Simulation summary

With r²SCAN+rVV10, we obtain for Sr4Bi2S in Cmce an average volume per atom of 37.5 Å³/atom.

Calculations on NpI4Cl in I4/m with r²SCAN+rVV10 yield an avg. Bader charge (Np) of 1.96 e, an avg. Bader charge (I) of -0.33 e and an avg. Bader charge (Cl) of -0.66 e.